Calculations on the reaction [C11H19O2]* + HfCp(NMe2)3 → NMe2* + [C11H19O2]Hf(C5H5)(NMe2)2* (HfCp(NMe2)3 = (cyclopentadienyl)tris(dimethylamido)hafnium) at a full inhibitor layer of 2,2,6,6-tetramethyl-3,5-heptanedione (enol) (bound by Hthd → C11H19O2* + ½ H2; 1.9 per nm²) on clean (0001) surface of ruthenium (1.57 nm² cell) with optB88-vdW//r²SCAN+rVV10 (remark: not checked against measurements; from a constrained structure, not a true saddle) yield a transition-state energy (relative to the separated reactants) of 2.21 eV and an activation barrier (from the adsorbed state) of 3.09 eV.
With ωB97M-V//r²SCAN+rVV10, we obtain for the reaction O-H* + HfCl4 → O-HfCl3* + HCl at a full inhibitor layer of 1,2,4-triazole (bound by triazole + OH* → C2H2N3* + H2O; 3.4 per nm²) on OH-terminated amorphous SiO₂ (4.1 OH nm⁻²) (1.45 nm² cell) (remark: not checked against measurements; one patch of a glass that a learned potential made; the slab has a lower form) a transition-state energy (relative to the separated reactants) of 0.74 eV, an activation barrier (from the adsorbed state) of 2.49 eV, a shift of the transition-state energy by the inhibitor (inhibited less uninhibited surface, each at its best site) of 1.46 eV, a reaction energy (from the separated reactants to the adsorbed products) of 0.21 eV and a reaction energy (from the separated reactants to the separated products) of 0.19 eV.